Task: estimate the TASK result for the La_Si defect near the polar-face SiO2/4H-SiC interface (site bound to 4 C in 4H-SiC, 0.9 Å from interface 2, where its (000-1) carbon face meets SiO2) (remark: one site in one model; shallow levels aren't counted; includes a wider rearrangement of the stack; its depth differs with its charge).
Answer: most stable defect charge state at the valence-band edge of 4H-SiC 1 e and stable defect charge in the n-type limit (E_F = E_CBM) of 4H-SiC -3 e